PBE0-D3(BJ) predicts that gaseous [SnI2]2 has a shortest centre–ligand Sn–I bond length of 2.755 Å, an upper end of the range of central Sn to ligand I distances of 2.990 Å, an IAO charge on the central Sn of 0.42 e, a q_Bader(Sn), central atom of 0.96 e and a central atom–central atom distance of 3.861 Å.